DFT results

[Boltzmann equation in PET-MAD, on a structure that the potential relaxed and DFT didn't] ZnBe3Te4 (P-43m), temperature: 300: relative coherence contribution to the lattice thermal conductivity at 300 K (BTE, machine-learned potential) = 0.79 %, relative contribution of four-phonon processes to the scattering of heat-carrying modes at 300 K, from the Boltzmann transport equation with a machine-learned potential = 8.5 %, phonon MFP at 50% of cumulative κL at 300 K from the Boltzmann transport equation with an MLIP = 200.9 nm, lattice contribution to the a-axis thermal conductivity at 300 K (MLFF + BTE) = 26.44 W/m-K, BTE-calculated LTC along the b axis at 300 K using a machine-learning force field (MLFF) = 26.44 W/m-K, κL along c at 300 K (MLIP-BTE) = 26.44 W/m-K
[r2SCAN] Ca3CdO4 (I4/mmm), temperature: 300: largest principal value of the r2SCAN BTE lattice thermal conductivity tensor at 300 K = 12.85 W/m-K, average lattice thermal conductivity κL at 300 K without isotope scattering (Boltzmann transport equation, r2SCAN) = 12.87 W/m-K, four-phonon contribution to the total scattering rate of heat-carrying phonons at 300 K (BTE, r2SCAN) = 10.0 %, cutoff MFP giving half of the total lattice thermal conductivity at 300 K by the BTE with the r2SCAN meta-GGA = 354.0 nm, BTE-calculated LTC along the a axis at 300 K using r2SCAN = 12.85 W/m-K, κ_lat,b (300 K, BTE, r2SCAN) = 12.85 W/m-K